DFT results

r2SCAN+U run on Ni1 O3 V1 [P-1, no. 2] finished: formation enthalpy = -2.0 eV/atom
r2SCAN run on Cu2 Si2 Sm1 [I4/mmm, no. 139] finished: bulk modulus = 123 GPa
r2SCAN run on Ni15 Sb1 Ti4 [P4/m, no. 83] finished: net spin moment = 0.0 μB per atom
r2SCAN+rVV10 run on Al3 Ir4 K1 Sn1 [P4/nmm, no. 129] finished: volume per atom = 18 Å³ per atom